Relaxed structures from a DFT study of interstitial O near the interface of orthorhombic Hf0.5Zr0.5O2(100) on amorphous SiO2

They can include metastable forms and reference structures, such as a clean host or a free molecule. Learned potentials proposed many of the starting structures, and made any amorphous part.

A periodic cell (Hf25O175Si37Zr25, charge +2), relaxed in r2SCAN:
262
Lattice="11.3069 0 0 0.0483 11.343 0 0 0 25.8547" pbc="T T T"
O 9.702 7.976 0.004
O 11.191 10.268 0.047
O 2.866 5.994 0.108
O 6.734 1.071 0.153
O 4.934 7.664 0.24
O 9.306 1.888 0.286
O 0.355 6.778 0.309
O 7.268 8.837 0.252
O 2.464 10.933 0.333
O 4.875 4.136 0.391
Zr 2.401 1.839 0.984
Zr 9.11 4.109 0.957
Hf 1.095 4.983 1.001
Hf 3.596 9.357 1.128
Zr 11.313 8.604 1.197
Hf 5.908 2.78 1.346
Zr 4.652 5.858 1.293
Zr 6.847 10.701 1.26
Hf 10.461 0.609 1.434
Hf 8.232 7.394 1.4
O 8.804 10.736 1.734
O 4.249 1.593 1.768
O 10.923 3.682 1.832
O 6.602 6.191 1.847
O 1.89 8.446 1.861
O 7.684 3.317 2.428
O 5.331 10.079 2.398
O 0.942 1.079 2.46
O 2.024 3.397 2.452
O 3.168 5.577 2.614
O 8.899 5.605 2.582
O 9.919 7.923 2.553
O 6.482 1.026 2.737
O 4.174 7.905 2.675
O 11.045 10.23 2.687
O 0.697 6.13 2.922
O 5.284 4.046 2.986
O 7.496 8.663 2.968
O 3.021 10.706 2.981
O 9.791 1.616 3.108
Zr 4.617 0.512 3.626
Zr 0.256 2.847 3.635
Zr 2.437 7.323 3.633
Zr 7.068 5.112 3.654
Zr 9.278 9.694 3.724
Hf 7.954 1.813 4.021
Hf 3.436 4.078 4.008
Hf 10.306 6.304 4.019
Hf 5.671 8.583 3.972
Hf 1.266 10.88 3.981
O 3.503 1.988 4.44
O 10.34 4.243 4.514
O 5.83 6.526 4.464
O 1.259 8.793 4.484
O 8.097 11.1 4.518
O 0.519 1.276 5.031
O 5.078 10.334 5.023
O 7.304 3.556 5.061
O 2.771 5.808 5.107
O 9.584 8.091 5.057
O 1.69 3.553 5.236
O 8.481 5.83 5.221
O 6.186 1.295 5.329
O 3.953 8.077 5.269
O 10.732 10.381 5.269
O 4.694 4.246 5.708
O 0.207 6.523 5.71
O 6.977 8.809 5.678
O 2.501 11.081 5.694
O 9.18 2.015 5.755
Zr 2.322 1.801 6.291
Zr 9.121 4.082 6.306
Zr 4.591 6.339 6.288
Zr 0.088 8.63 6.274
Zr 6.869 10.892 6.292
Hf 10.382 0.635 6.613
Hf 8.141 7.425 6.596
Hf 3.666 9.679 6.612
Hf 5.87 2.88 6.665
Hf 1.379 5.132 6.66
O 6.448 6.232 7.105
O 1.939 8.564 7.132
O 4.154 1.735 7.18
O 10.968 3.974 7.163
O 8.698 10.834 7.171
O 0.845 1.127 7.598
O 9.91 7.957 7.647
O 7.639 3.434 7.725
O 3.158 5.659 7.695
O 5.419 10.234 7.655
O 8.801 5.692 7.844
O 11.058 10.218 7.829
O 4.294 7.982 7.87
O 6.549 1.16 7.985
O 2.01 3.394 7.95
O 0.771 6.268 8.348
O 7.532 8.573 8.336
O 9.784 1.754 8.427
O 5.25 3.955 8.422
O 3.081 10.817 8.375
Zr 6.961 5.221 8.913
Zr 2.522 7.435 8.885
Zr 9.24 9.752 8.889
Zr 4.762 0.647 8.966
Zr 0.192 2.893 8.961
Hf 1.236 10.829 9.146
Hf 10.232 6.426 9.184
Hf 5.714 8.716 9.281
Hf 7.95 1.941 9.357
Hf 3.437 4.042 9.361
O 5.717 6.615 9.682
O 1.229 8.773 9.669
O 10.318 4.365 9.816
O 3.544 1.973 9.995
O 8.316 11.292 9.987
O 0.659 1.217 10.109
O 9.629 8.166 10.241
O 2.75 5.835 10.274
O 5.186 10.472 10.252
O 7.319 3.715 10.423
O 8.423 5.993 10.4
O 10.737 10.39 10.367
O 6.212 1.467 10.648
O 3.913 8.215 10.553
O 1.623 3.565 10.661
O 7.04 8.961 10.947
O 11.317 6.551 11.045
O 4.691 4.296 11.063
O 9.187 2.234 11.156
O 2.297 10.845 11.15
Zr 4.495 6.407 11.442
Zr 2.189 1.562 11.52
Zr 9.069 4.307 11.502
Zr 0.139 8.678 11.462
Hf 9.998 0.428 11.663
Zr 6.752 10.978 11.701
Hf 8.264 7.572 11.819
Hf 1.282 5.309 11.892
Hf 5.945 3.054 12.115
O 6.411 6.42 12.171
O 1.856 8.168 12.281
Hf 3.366 9.489 12.311
O 10.906 4.065 12.534
O 0.268 1.511 12.601
O 8.48 11.128 12.609
O 3.107 5.749 12.857
O 9.881 8.223 12.892
O 10.98 10.354 12.942
O 3.485 1.101 13.03
O 8.811 5.848 12.996
O 5.133 10.42 13.084
O 6.105 1.278 13.162
O 7.467 3.855 13.238
O 4.618 7.768 13.208
O 1.889 3.286 13.3
Si 0.262 2.894 13.411
O 7.278 8.382 13.501
O 4.577 3.441 13.622
Si 6.123 7.29 13.577
Si 4.805 0.527 13.812
O 0.974 5.891 13.854
Si 10.299 9.333 14.027
O 2.648 9.896 14.142
Si 7.856 5.191 14.159
Si 3.184 3.313 14.343
Si 2.501 6.2 14.357
O 6.568 6.118 14.639
O 0.263 8.777 14.837
O 10.994 2.726 14.853
O 9.156 9.641 15.124
O 2.47 7.536 15.246
Si 1.82 9.018 15.208
O 2.834 4.722 15.297
O 3.979 5.662 15.263
O 4.776 0.643 15.442
O 2.837 2.242 15.493
O 8.733 4.985 15.488
O 0.296 0.326 15.948
Si 11.014 1.805 16.183
Si 4.088 1.768 16.426
O 9.482 7.385 16.436
O 9.464 1.626 16.579
O 4.995 3.121 16.574
Si 9.168 8.973 16.626
Si 9.401 5.8 16.738
O 1.75 9.649 16.71
O 10.805 5.069 17.083
Si 0.481 10.56 17.151
O 0.525 2.671 17.274
O 7.45 3.067 17.352
O 7.742 9.166 17.412
O 10.402 9.722 17.388
Si 5.99 3.57 17.781
O 3.644 1.344 17.925
Si 8.679 2.184 17.872
Si 11.077 3.834 18.115
O 8.583 5.578 18.093
O 6.04 5.147 18.163
O 0.703 0.083 18.493
O 8.126 0.919 18.691
O 9.726 3.119 18.698
Si 7.054 8.925 18.892
Si 7.291 5.811 18.999
O 5.523 2.728 19.079
O 5.448 9.103 19.196
O 0.69 4.319 19.323
O 7.264 7.383 19.278
Si 4.22 1.83 19.391
O 1.279 6.913 19.659
O 7.807 9.937 19.903
Si 8.447 0.045 20.006
O 0.596 9.402 19.989
Si 0.302 10.973 19.98
O 4.68 0.529 20.201
O 10.062 11.23 20.224
Si 1.164 5.448 20.342
O 3.258 2.66 20.419
O 7.449 5.06 20.416
O 3.089 8.727 20.441
Si 1.546 8.25 20.539
Si 4.694 8.81 20.622
O 2.63 5.128 20.913
O 1.043 0.436 21.122
O 5.067 4.36 21.226
O 7.909 0.87 21.259
O 5.221 7.45 21.339
Si 3.549 3.926 21.427
O 0.167 5.534 21.624
Si 6.578 4.611 21.696
O 5.067 9.929 21.744
Si 4.689 0.156 21.779
O 1.02 7.973 22.058
O 7.213 3.255 22.275
Si 7.222 1.66 22.444
O 3.269 0.41 22.459
Si 1.691 0.636 22.567
O 5.733 1.06 22.618
O 6.509 5.765 22.84
Si 0.429 6.639 22.781
Si 5.491 7.024 22.876
O 3.327 3.712 23.03
O 1.385 2.107 23.185
O 4.097 6.695 23.629
O 10.392 6.764 23.666
O 1.196 10.903 23.668
O 8.109 1.402 23.783
O 1.604 6.226 23.803
O 6.184 8.212 23.756
Si 2.486 2.873 24.124
Si 2.821 6.93 24.607
O 3.35 1.805 24.985
Si 10.2 6.435 25.247
O 2.639 8.44 25.184
Si 7.932 1.909 25.276
Si 5.88 8.675 25.253
Si 1.129 11.098 25.251
O 1.847 3.59 25.497
O 10.703 4.797 25.537
O 7.434 3.409 25.647
O 5.206 10.104 25.638
O 0.597 1.227 25.785
O 8.659 5.89 25.815

A periodic cell (Hf25O175Si37Zr25, charge +2), relaxed in r2SCAN:
262
Lattice="11.3069 0 0 0.0483 11.343 0 0 0 25.8547" pbc="T T T"
O 11.169 10.267 0.039
O 6.713 1.07 0.141
O 2.86 5.997 0.102
O 4.928 7.661 0.243
O 9.288 1.873 0.263
O 0.338 6.773 0.293
O 7.252 8.838 0.256
O 2.438 10.92 0.343
O 4.866 4.122 0.376
Zr 9.096 4.107 0.924
Hf 1.08 4.971 0.941
Zr 2.396 1.831 0.959
Hf 3.566 9.326 1.085
Zr 11.286 8.596 1.18
Zr 6.819 10.698 1.248
Hf 5.897 2.772 1.329
Zr 4.633 5.84 1.272
Hf 10.445 0.604 1.417
Hf 8.216 7.391 1.387
O 8.78 10.732 1.733
O 4.237 1.594 1.77
O 10.905 3.683 1.81
O 6.58 6.191 1.842
O 1.864 8.438 1.85
O 0.918 1.081 2.449
O 7.667 3.317 2.409
O 2.009 3.397 2.438
O 5.312 10.077 2.393
O 9.897 7.923 2.547
O 3.161 5.578 2.607
O 8.88 5.603 2.575
O 6.469 1.021 2.729
O 4.145 7.915 2.687
O 11.026 10.227 2.676
O 0.678 6.134 2.917
O 5.267 4.042 2.979
O 7.474 8.653 2.975
O 3.001 10.717 2.993
O 9.77 1.617 3.095
Zr 4.593 0.506 3.609
Zr 0.238 2.848 3.604
Zr 7.046 5.115 3.631
Zr 2.397 7.318 3.606
Zr 9.25 9.699 3.704
Hf 7.933 1.815 3.999
Hf 3.415 4.077 3.983
Hf 10.283 6.307 3.999
Hf 5.645 8.583 3.967
Hf 1.247 10.882 3.963
O 3.484 1.986 4.441
O 10.318 4.246 4.501
O 5.814 6.524 4.47
O 1.239 8.797 4.481
O 8.077 11.104 4.518
O 0.501 1.278 5.017
O 7.284 3.559 5.048
O 5.052 10.335 5.027
O 2.75 5.808 5.091
O 9.56 8.096 5.054
O 1.668 3.553 5.22
O 8.454 5.838 5.226
O 6.164 1.3 5.324
O 3.959 8.071 5.317
O 10.7 10.387 5.253
O 9.156 2.025 5.743
O 4.677 4.255 5.697
O 0.181 6.529 5.699
O 6.957 8.819 5.686
O 2.476 11.077 5.704
Zr 0.055 8.64 6.246
Zr 2.305 1.798 6.266
Zr 9.101 4.088 6.279
Zr 4.574 6.321 6.28
Zr 6.841 10.894 6.281
Hf 10.354 0.641 6.585
Hf 5.856 2.887 6.643
Hf 1.353 5.132 6.616
Hf 8.114 7.438 6.594
Hf 3.647 9.68 6.624
O 10.946 3.982 7.14
O 6.417 6.264 7.133
O 1.912 8.556 7.111
O 4.133 1.764 7.181
O 8.669 10.85 7.171
O 0.809 1.144 7.58
O 7.619 3.448 7.716
O 3.12 5.662 7.674
O 9.879 7.971 7.652
O 5.398 10.242 7.669
O 11.029 10.223 7.805
O 1.99 3.399 7.934
O 8.779 5.705 7.858
O 6.523 1.177 7.978
O 4.234 8.011 7.993
O 0.729 6.275 8.326
O 9.763 1.769 8.414
O 5.236 3.994 8.408
O 7.501 8.589 8.368
O 3.054 10.855 8.367
Zr 2.42 7.431 8.847
Zr 4.74 0.66 8.944
Zr 0.162 2.925 8.93
Zr 6.964 5.22 8.903
Zr 9.209 9.764 8.879
Hf 1.193 10.883 9.102
Hf 10.194 6.467 9.194
Hf 7.932 1.944 9.341
Hf 3.414 4.05 9.323
Hf 5.7 8.736 9.346
O 1.227 8.813 9.648
O 10.304 4.407 9.797
O 5.762 6.637 9.752
O 3.539 1.994 9.997
O 8.268 11.292 9.98
O 0.655 1.283 10.088
O 2.778 5.868 10.261
O 9.601 8.189 10.267
O 10.708 10.437 10.34
O 5.152 10.511 10.27
O 7.32 3.726 10.416
O 8.39 6.021 10.442
O 1.628 3.615 10.635
O 6.209 1.49 10.654
O 4.044 8.274 10.856
O 4.709 4.285 11.049
O 0.061 6.593 11.017
O 7.023 8.96 11.033
O 9.194 2.243 11.116
O 2.163 10.895 11.069
Zr 4.532 6.341 11.405
Zr 0.133 8.738 11.443
Zr 2.168 1.616 11.495
Zr 9.084 4.299 11.471
Hf 9.984 0.452 11.664
Zr 6.747 10.977 11.699
Hf 1.309 5.363 11.885
Hf 8.25 7.592 11.888
Hf 5.955 3.013 12.133
O 1.82 8.365 12.32
Hf 3.274 9.715 12.271
O 6.259 6.515 12.441
O 10.929 4.078 12.5
O 0.259 1.534 12.581
O 8.468 11.161 12.615
O 3.418 0.707 12.942
O 3.153 6.019 12.896
O 9.918 8.221 12.9
O 10.971 10.385 12.936
O 8.799 5.8 12.986
O 6.013 1.204 13.142
O 5.205 10.251 13.119
O 1.943 3.254 13.233
O 7.561 3.732 13.259
Si 0.304 2.922 13.387
O 4.518 3.342 13.543
O 7.436 8.279 13.704
Si 4.776 0.368 13.818
O 0.957 5.869 13.81
Si 6.388 7.149 13.957
Si 10.319 9.355 14.024
Si 8.05 5.008 14.21
O 4.822 7.686 14.302
O 2.838 9.718 14.3
Si 3.171 3.424 14.397
Si 2.44 6.145 14.427
O 11.093 2.749 14.848
O 6.798 5.868 14.845
O 0.302 8.842 14.838
O 4.224 6.753 15.09
O 9.194 9.668 15.129
O 2.876 4.782 15.203
Si 1.833 8.995 15.312
O 4.74 0.561 15.434
O 2.862 2.238 15.446
O 9.051 4.857 15.451
O 2.225 7.401 15.476
O 0.331 0.332 15.962
Si 11.084 1.832 16.179
Si 4.085 1.735 16.389
O 9.522 7.367 16.392
O 5.057 3.046 16.528
O 9.527 1.674 16.552
Si 9.18 8.955 16.608
Si 9.515 5.78 16.734
O 1.732 9.654 16.794
O 10.922 5.144 17.211
Si 0.452 10.579 17.185
O 0.589 2.696 17.273
O 7.491 3.022 17.374
O 7.735 9.12 17.363
O 10.388 9.712 17.399
Si 6.014 3.503 17.763
O 3.616 1.345 17.893
Si 8.755 2.179 17.875
O 8.564 5.542 17.992
O 6.04 5.086 18.133
Si 11.159 3.837 18.158
O 0.603 0.134 18.516
O 8.269 0.879 18.681
O 9.785 3.133 18.699
Si 7.301 5.768 18.941
Si 7.055 8.886 18.852
O 5.529 2.664 19.053
O 7.267 7.34 19.217
O 5.454 9.065 19.175
Si 4.197 1.805 19.366
O 0.77 4.259 19.39
O 1.325 6.883 19.667
O 7.814 9.9 19.849
O 0.67 9.395 19.917
Si 0.299 10.948 20.007
Si 8.524 11.336 20.011
O 4.62 0.485 20.165
O 10.063 11.114 20.347
O 3.269 2.658 20.406
O 7.477 5.039 20.368
Si 1.212 5.429 20.378
Si 1.574 8.236 20.53
O 3.12 8.706 20.469
Si 4.726 8.792 20.621
O 2.675 5.129 20.967
O 1.059 0.42 21.122
O 7.874 0.828 21.228
O 5.107 4.322 21.197
O 5.254 7.435 21.338
Si 3.589 3.904 21.432
O 0.187 5.534 21.634
Si 6.615 4.596 21.661
O 5.125 9.925 21.72
Si 4.684 0.14 21.75
O 0.992 7.993 22.035
O 7.269 3.243 22.232
Si 7.216 1.65 22.409
O 3.273 0.348 22.46
Si 1.703 0.619 22.569
O 5.705 1.099 22.558
O 6.534 5.742 22.813
Si 0.426 6.657 22.779
Si 5.508 6.996 22.875
O 3.388 3.673 23.035
O 1.417 2.101 23.164
O 4.116 6.671 23.632
O 10.385 6.774 23.659
O 1.182 10.898 23.666
O 8.077 1.373 23.762
O 1.61 6.255 23.793
O 6.198 8.184 23.761
Si 2.518 2.85 24.12
Si 2.832 6.939 24.605
O 3.343 1.762 24.985
Si 10.182 6.437 25.24
O 2.66 8.457 25.157
Si 5.873 8.667 25.246
Si 1.114 11.092 25.248
Si 7.914 1.897 25.253
O 1.859 3.58 25.477
O 10.681 4.792 25.506
O 7.424 3.401 25.619
O 5.198 10.098 25.62
O 0.581 1.223 25.775
O 8.636 5.892 25.805
O 9.679 7.978 25.849

A periodic cell (Hf25O175Si37Zr25, charge +2, net moment 2 μB), relaxed in r2SCAN:
262
Lattice="11.3069 0 0 0.0483 11.343 0 0 0 25.8547" pbc="T T T"
O 2.819 5.985 0.035
O 11.185 10.26 0.025
O 6.743 1.079 0.152
O 4.704 7.783 0.217
O 9.308 1.893 0.286
O 0.332 6.751 0.28
O 7.16 8.799 0.268
O 2.454 10.848 0.318
O 4.855 4.157 0.427
Zr 2.443 1.845 0.942
Zr 9.103 4.122 0.945
Hf 1.058 4.943 0.936
Zr 4.61 5.928 1.226
Zr 11.327 8.582 1.163
Hf 3.656 9.523 1.341
Zr 6.871 10.72 1.259
Hf 10.488 0.607 1.417
Hf 5.91 2.806 1.355
Hf 8.228 7.407 1.384
O 1.962 8.428 1.74
O 8.82 10.721 1.71
O 4.273 1.574 1.784
O 10.914 3.687 1.835
O 6.549 6.232 1.834
O 7.702 3.331 2.432
O 2.035 3.417 2.444
O 0.971 1.081 2.456
O 9.935 7.93 2.539
O 5.388 10.119 2.471
O 3.222 5.598 2.603
O 8.876 5.631 2.581
O 6.522 1.043 2.737
O 4.199 7.947 2.739
O 11.073 10.229 2.666
O 0.714 6.156 2.907
O 5.311 3.991 3.04
O 7.52 8.659 2.989
O 3.06 10.718 3.013
O 9.812 1.605 3.103
Zr 0.281 2.856 3.62
Zr 7.062 5.118 3.646
Zr 2.433 7.32 3.614
Zr 4.691 0.565 3.676
Zr 9.298 9.698 3.709
Hf 7.987 1.829 4.017
Hf 3.451 4.089 3.997
Hf 10.312 6.314 4.003
Hf 5.709 8.584 4.019
Hf 1.268 10.901 3.983
O 3.516 1.997 4.456
O 10.353 4.253 4.503
O 5.864 6.533 4.509
O 1.276 8.801 4.451
O 8.11 11.105 4.521
O 0.535 1.287 5.027
O 7.321 3.57 5.066
O 2.788 5.822 5.093
O 9.601 8.102 5.054
O 5.097 10.351 5.06
O 1.706 3.56 5.234
O 8.491 5.84 5.235
O 10.757 10.39 5.248
O 6.184 1.312 5.321
O 3.983 8.086 5.303
O 4.698 4.254 5.724
O 0.226 6.533 5.694
O 6.996 8.822 5.714
O 2.517 11.08 5.703
O 9.192 2.024 5.754
Zr 2.342 1.806 6.29
Zr 9.133 4.093 6.298
Zr 4.6 6.348 6.302
Zr 0.108 8.635 6.256
Zr 6.884 10.906 6.305
Hf 10.396 0.638 6.599
Hf 1.385 5.137 6.648
Hf 8.156 7.429 6.617
Hf 3.699 9.684 6.63
Hf 5.878 2.9 6.673
O 1.971 8.564 7.112
O 4.168 1.749 7.216
O 10.984 3.972 7.154
O 6.445 6.257 7.187
O 8.712 10.843 7.169
O 0.854 1.132 7.581
O 9.932 7.956 7.641
O 7.648 3.444 7.725
O 3.159 5.661 7.697
O 5.451 10.235 7.708
O 11.066 10.219 7.797
O 8.822 5.69 7.86
O 4.351 7.95 7.887
O 6.557 1.161 7.971
O 2.031 3.391 7.953
O 0.775 6.252 8.341
O 9.801 1.752 8.417
O 5.258 3.997 8.438
O 7.554 8.553 8.367
O 3.103 10.828 8.379
Zr 0.208 2.895 8.949
Zr 6.996 5.231 8.934
Zr 2.529 7.45 8.864
Zr 9.259 9.746 8.88
Zr 4.783 0.63 8.981
Hf 1.241 10.835 9.119
Hf 10.256 6.444 9.195
Hf 7.97 1.918 9.335
Hf 3.442 4.032 9.363
Hf 5.73 8.701 9.355
O 1.201 8.765 9.608
O 10.341 4.367 9.831
O 3.6 1.992 10.049
O 5.881 6.637 9.993
O 8.307 11.266 9.978
O 0.705 1.239 10.076
O 9.674 8.189 10.245
O 2.739 5.831 10.282
O 5.135 10.445 10.337
O 10.751 10.412 10.345
O 7.329 3.693 10.385
O 8.448 6.01 10.415
O 3.876 8.194 10.447
O 6.218 1.436 10.614
O 1.634 3.55 10.66
O 0.043 6.561 11.044
O 7.066 8.95 10.996
O 9.184 2.188 11.129
O 4.728 4.371 11.073
O 2.211 10.821 11.082
Zr 4.368 6.409 11.448
Zr 2.188 1.534 11.529
Zr 9.059 4.253 11.469
Zr 0.243 8.707 11.454
Hf 10 0.39 11.67
Zr 6.784 10.959 11.711
Hf 8.374 7.623 11.844
Hf 1.218 5.248 11.896
Hf 5.868 2.975 12.072
O 1.946 8.256 12.248
Hf 3.43 9.614 12.283
O 0.267 1.466 12.563
O 10.84 3.984 12.556
O 8.507 11.056 12.624
O 3.507 0.721 12.907
O 3.014 5.781 12.883
O 8.613 5.819 12.889
O 4.739 7.828 12.903
O 9.981 8.175 12.909
O 11.039 10.329 12.941
O 6.093 1.226 13.134
O 7.407 3.752 13.153
O 5.313 10.3 13.186
O 1.854 3.205 13.304
Si 0.235 2.819 13.428
O 4.44 3.257 13.504
O 7.334 8.15 13.505
Si 4.843 0.419 13.821
O 0.798 5.821 13.816
O 6.141 5.921 13.939
Si 7.602 5.165 13.99
Si 5.94 7.574 13.969
Si 10.427 9.289 14.046
O 2.82 9.8 14.176
Si 3.13 3.414 14.407
Si 2.28 6.055 14.376
O 10.928 2.538 14.84
O 0.405 8.7 14.802
O 9.287 9.621 15.14
O 2.889 4.796 15.198
O 2.603 7.383 15.195
Si 1.974 8.886 15.188
O 4.785 0.622 15.429
O 8.299 5.166 15.427
O 2.835 2.236 15.475
O 5.398 8.098 15.479
O 0.377 0.215 16.017
Si 11.007 1.661 16.205
Si 4.093 1.768 16.383
O 9.487 7.347 16.388
O 6.213 7.481 16.355
O 5.013 3.119 16.501
O 9.466 1.442 16.637
Si 9.242 5.773 16.631
Si 9.265 8.941 16.639
O 1.888 9.508 16.694
O 10.583 4.872 16.791
O 7.464 3.045 17.245
Si 0.633 10.413 17.176
O 0.481 2.6 17.262
O 10.555 9.573 17.407
O 7.872 9.223 17.455
Si 6.012 3.569 17.702
Si 8.633 2.124 17.847
O 3.683 1.343 17.89
Si 10.971 3.809 17.977
O 6.058 5.15 18.073
O 8.587 5.583 18.077
O 0.968 11.192 18.553
O 7.958 0.956 18.718
O 9.674 3.081 18.654
Si 7.073 8.939 18.878
O 5.542 2.768 19.023
Si 7.273 5.821 18.956
O 0.581 4.474 19.096
O 7.259 7.391 19.25
O 5.458 9.124 19.168
Si 4.263 1.837 19.344
O 1.295 6.962 19.658
O 7.788 9.942 19.935
Si 8.42 0.059 19.979
Si 0.297 10.932 20.004
O 10.056 11.285 19.952
O 4.765 0.554 20.162
Si 1.068 5.465 20.239
O 0.487 9.373 20.313
O 3.278 2.638 20.368
O 7.397 5.06 20.367
O 3.07 8.785 20.421
Si 1.562 8.234 20.628
Si 4.685 8.838 20.584
O 2.464 5.017 20.898
O 0.922 0.498 21.144
O 4.986 4.446 21.168
O 8.007 0.854 21.302
O 5.183 7.47 21.307
Si 3.499 3.902 21.391
O 11.303 5.545 21.468
Si 6.513 4.623 21.639
Si 4.69 0.171 21.736
O 5.053 9.942 21.719
O 7.127 3.249 22.199
O 1.196 7.774 22.159
O 3.241 0.439 22.345
Si 7.224 1.663 22.421
Si 1.669 0.661 22.546
O 5.75 1.026 22.602
Si 0.384 6.469 22.738
O 6.485 5.778 22.792
Si 5.434 7.009 22.834
O 3.369 3.643 23.002
O 1.37 2.123 23.181
O 4.027 6.563 23.513
O 1.518 5.792 23.69
O 10.393 6.723 23.657
O 1.231 10.904 23.655
O 8.104 1.467 23.774
O 6.024 8.205 23.78
Si 2.508 2.838 24.119
Si 2.697 6.635 24.411
O 2.262 8.203 24.783
O 3.324 1.732 24.964
Si 10.175 6.433 25.249
Si 1.136 11.083 25.239
Si 7.933 1.928 25.278
Si 5.759 8.716 25.272
O 1.88 3.563 25.5
O 10.663 4.773 25.519
O 7.423 3.422 25.659
O 5.175 10.175 25.705
O 0.615 1.209 25.788
O 8.631 5.901 25.814
O 9.684 7.99 25.842
